Calculated properties

[RPBE on r2SCAN geometries] cubic RuAl [Pm-3m], gold substitutional on aluminum (remark: not checked against measurements): solution energy of Au relative to bulk Au and bulk Al = 2.66 eV
[RPBE on r2SCAN geometries] tetragonal CuAl2 [I4/mcm], iridium substitutional on copper, chemical potentials bounded by the elemental phases or spontaneous vacancy formation, competing compounds not considered (remark: not checked against measurements): heat of solution of bulk iridium at the Cu-rich limit = -1.55 eV, heat of solution of bulk iridium at the Al-rich limit = -2.01 eV
[HSE06 on r2SCAN geometries] interstitial Li in amorphous Si2N2O, defect charge +1, EF at mid-gap, mean over cells (lowest-energy site in each) (remark: not checked against measurements; a learned potential made the glass; the guest binds to a flaw of the glass in some cells): incorporation energy relative to an isolated Li atom = -3.16 eV
[PBEsol on r2SCAN geometries] interstitial Ga atom in fluorinated silicate glass (SiOF) containing 7% F, defect charge +3, EF at mid-gap, mean over cells (lowest-energy site in each) (remark: not checked against measurements; the glass is a bond-switching model): E_sol (ref. bulk Ga) = 7.35 eV, incorporation energy relative to an isolated Ga atom = 4.29 eV